First-principles data

In2S3 in R-3c, Te substituting for In, 1 in 16 by LDA (remark: doubtful: it includes the strain energy of another functional's geometry) -> ΔE_sub 2.64 eV
SnGe6SeS4Te2 in Imm2 by BLYP (remark: doubtful: it includes the strain energy of another functional's geometry) -> E_f -0.15 eV atom⁻¹